DFT results

| crystal | space group | system | theory | remark | result | measured |
|---|---|---|---|---|---|---|
| CoSeS | P3m1 | free-standing 2D crystal, 1 ML | r²SCAN+rVV10 | - | DOS within ~0.2 eV of E_F 0.528 states/eV per atom | - |
| (110)-oriented CuIrHfSc surface | F-43m | film 11.4 angstroms in thickness | vdW-DF-cx | - | DOS within ~0.2 eV of E_F 0.712 states/eV per atom | - |
| CuInSn | P42/mmc | - | HSE12 | - | DOS within ~0.2 eV of E_F 0.287 states/eV per atom | - |
| Co | P6/mmm | - | PBEsol+SOC | - | DOS within ~0.2 eV of E_F 0.741 states/eV per atom; maximum atom-resolved spin moment 1.642 μB; maximum absolute m_orb over all atomic sites 0.057 μB | Co (phase not stated): ordered moment 1.71 μB (for Co, net of 3d and 4s parts, neutron diffraction) |
| RuCoGaGe | F-43m | - | AM05 | - | DOS within ~0.2 eV of E_F 0.472 states/eV per atom; mean Fermi speed 2.677 10⁵ m/s | - |
| Sc2S | P4/nmm | - | MS-PBEl | - | DOS within ~0.2 eV of E_F 0.714 states/eV per atom | - |
| Ga2Ca2Sr | P4/mbm | - | hybrid DFT (HSE06) | doubtful | DOS within ~0.2 eV of E_F 0.414 states/eV per atom | - |
| SnPtCa | P-62m | - | SG4 | - | DOS within ~0.2 eV of E_F 0.446 states/eV per atom | - |